DFT results

compound & space group & theory & calculated band-gap energy [eV] \\
\hline
MoRu$_{2}$Al & P4/mmm, no. 123 & PBEsol & 0.0 \\
V$_{2}$WSi$_{6}$ & C222, no. 21 & WC & 0.0 \\